Computed values

Compound & Symmetry & Case & Theory & Remark & Result \\
\hline
IrSi2 & Cmce & - & PET-OMat-S (machine-learned potential) & without LO-TO splitting & top optical phonon 462 cm⁻¹ \\
ScMnAsO & P4/nmm & biaxially strained by -0.5% in the (001) plane & PBEsol+SOC & - & net moment 0.43 μB per atom \\